First-principles data

Within GFN1-xTB (tight binding), the neutral V<sub>S</sub> defect (site 7 of 7) in NbW<sub>3</sub>S<sub>7</sub>Se (space group Pm) (periodic cell with 24 atoms) is found to have an average DOS within approximately ±0.4 eV of the Fermi level of 0.210 states/eV per atom.
Within LDA (VWN), the Pd<sub>Pt</sub> defect in MnP-type PtSi (25% Pd-doped, under -2% (001) epitaxial strain) is found to have an average DOS within approximately ±0.4 eV of the Fermi level of 0.259 states/eV per atom.
Within LDA, As substituting for Pb in Sn2PbSi (space group P21/m) (1 in 8) is found to have an average DOS within approximately ±0.4 eV of the Fermi level of 0.150 states/eV per atom.
Within LDA, a neutral N vacancy (next to 4 Hf and 2 Zr) in Hf3ZrN4 (space group Pm-3m) (32-atom cell) is found to have an average DOS within approximately ±0.4 eV of the Fermi level of 0.325 states/eV per atom.
Within LDA, LaNdB<sub>8</sub>C<sub>4</sub> (space group I4/mmm) (remark: not the ground state) is found to have an average DOS within approximately ±0.4 eV of the Fermi level of 0.712 states/eV per atom, a spin polarization near E<sub>F</sub> of 61.86 %, a maximum spin magnetic moment on a single atom of 3.100 μB and an enthalpy of mixing ΔH<sub>mix</sub> from the P4/mmm end members LaB<sub>4</sub>C<sub>2</sub> and NdB<sub>4</sub>C<sub>2</sub> of -0.356 meV atom⁻¹.
Within LAK, the neutral V<sub>Se</sub> defect (next to 2 Mo and 1 Ta) in Ta<sub>2</sub>WMoSe<sub>8</sub> (space group Pmm2) (periodic cell with 24 atoms) (remark: doubtful) is found to have an average DOS within approximately ±0.4 eV of the Fermi level of 0.378 states/eV per atom.
Within r²SCAN, a neutral Al vacancy (next to 6 Al, 3 Co and 3 Cu) in CoNiCu2Al6 (space group P3m1) (30-atom cell) is found to have an average DOS within approximately ±0.4 eV of the Fermi level of 0.293 states/eV per atom.
Within LDA, Sn<sub>2</sub>Si<sub>3</sub>C<sub>2</sub>Ge<sub>3</sub> (space group Cm) is found to have an average DOS within approximately ±0.4 eV of the Fermi level of 0.188 states/eV per atom.